DFT results

We ran vdW-DF3-opt2 on TlZnSbBr6 (space group P312) (on the lattice of TlCdSbBr6) and found that its calculated minimum direct energy gap is 2.621 eV.
We ran PBEsol on Sc4PTe4 (space group I4/m, tetragonal) and found that its density of states N(E) averaged over approximately E_F ± 0.2 eV is 0.380 states/eV per atom.